Calculated properties

| crystal | symmetry | system | functional | remark | result |
|---|---|---|---|---|---|
| BaAlSi | P-6m2 | -1.5% (0001) biaxial strain | DFT (r2SCAN) | - | a 4.237 Å; c 5.251 Å; mass density 3.913 g/cc; mean nearest-neighbour (NN) spacing 2.827 Å; smallest first-neighbour distance of aluminum 2.446 Å; longest Al bond length in the first coordination shell 2.446 Å |
| rubidium tin bromide | Pm-3m | -1% (111) biaxial strain | PBE+D3(BJ)+SOC | doubtful: the gap is so narrow that the bands may be inverted | electron effective mass m* 0.06 m0 |